Computed values

the reaction Ir(hfac)(CO)2* + H* → Ir(CO)2* + Hhfac* on Ir(211) (Hhfac: hexafluoroacetylacetone (enol), hfac: hexafluoroacetylacetonate) was studied in optB88-vdW//rev-vdW-DF2 (remark: this method puts whole depositions too far uphill), where its energy change of the surface reaction, each species adsorbed on its own equals -0.34 eV. Within RPBE//rev-vdW-DF2, the reaction H2O2* → 2 OH* on Rh(111) precovered with 3.0 PF3 per nm² (1.01 nm² cell) (remark: not checked against measurements) is found to have an energy change of the surface reaction, each species adsorbed on its own of -2.35 eV.